crystal  symmetry  case  experiment  method  computed E_gap [eV]
CaPbO2  Pmma  -  -  HSE06@PBE  2.0
ordered CsCl0.5Br0.5  P4/mmm  +3% biaxial strain in the (001) plane  -  GW (G₀W₀@PBEsol)  6.9
Ir2PtNiSi4  Pm  on the lattice of Co2PtNiSi4  -  SCAN  0.0
CoSn2  I4/mcm  +3% biaxial strain in the (001) plane  -  DFT-r2SCAN  0.0
cubic SrF2  -  +1.5% biaxial strain in the (001) plane, other dimensions held  -  SCAN  7.1
YNbCoAu  Amm2  at 6 GPa  -  rSCAN  0.0
TiO2  P3_221  -  TiO2 (phase not stated): band gap = 3.0 eV (bulk)  DFT-PBE  3.3
HfZrO4  P-4m2  +2.4% uniaxial strain along [001]  -  GW (G₀W₀@PBE)  6.0